First-principles data

a (1 1 0)-oriented HfTiCN surface in P4/mmm, No. 123 (8.8 Å thick film) was studied in BLYP, where its work function φ equals 2.65 eV. Within HSE06, a (1 0 1)-oriented anti-rutile Ti<sub>2</sub>N surface (7.7 Å thick film) is found to have a work function φ of 2.99 eV. Within r2SCAN+SOC, a (1 1 0)-oriented ZnIrScY surface in F-43m, No. 216 (9.5 Å thick film) is found to have a work function φ of 3.35 eV. a (0 0 1)-oriented In<sub>2</sub>Zr surface in I4<sub>1</sub>/amd, No. 141 (13.6 Å thick film) was studied in r2SCAN+SOC, where its work function φ equals 3.86 eV. Within HSE06, the (100) surface of Ta3Ni4 in I4/mmm (6.3 Å film) is found to have a work function φ of 4.04 eV. Within PBEsol, the (001) surface of NiNbO4 in C2/m (6.1 Å film) is found to have a work function φ of 6.29 eV. Within LDA, a (0 0 1)-oriented Sn<sub>2</sub>Ca<sub>4</sub>N surface in I4<sub>1</sub>/amd, No. 141 (7.2 Å thick film) is found to have a work function φ of 3.04 eV. a (1 1 0)-oriented AlAu<sub>4</sub>Y<sub>5</sub> surface in P4/mmm, No. 123 (7.5 Å thick film) was studied in r2SCAN, where its work function φ equals 3.42 eV. Within PBEsol, a (1 0 1)-oriented Ni<sub>4</sub>Co<sub>2</sub>Zr surface in I4/mmm, No. 139 (7.3 Å thick film) is found to have a work function φ of 4.95 eV. a (0 0 1)-oriented NiZrSi<sub>2</sub> surface in Cmcm, No. 63 (3.8 Å thick film) was studied in HISS, where its work function φ equals 4.82 eV. a (11-20)-oriented WC-type HfS surface in P-6m2, No. 187 (10.1 Å thick film) was studied in r2SCAN+SOC, where its work function φ equals 3.60 eV. Within PBEsol, the (110) surface of LiGaSi in F-43m (10.3 Å film) (remark: doubtful) is found to have a work function φ of 4.13 eV. Within r2SCAN+SOC, a (1 0 0)-oriented NbZr<sub>5</sub>C<sub>5</sub> surface in C2/m, No. 12 (14.7 Å thick film) is found to have a work function φ of 3.32 eV. Within r2SCAN+rVV10, a (1 1 0)-oriented L21 AlNi<sub>2</sub>Ta surface (8.4 Å thick film) is found to have a work function φ of 4.58 eV. Within r2SCAN+rVV10, a (10-10)-oriented Sn<sub>5</sub>NiY<sub>3</sub> surface in P-62m, No. 189 (19.9 Å thick film) is found to have a work function φ of 3.39 eV. Within r2SCAN, a (10-10) film of Ag5Al (about 9 Å thick ({11-20} on the underlying hexagonal axes), with Cu for the outermost Ag) is found to have a work function φ of 4.47 eV.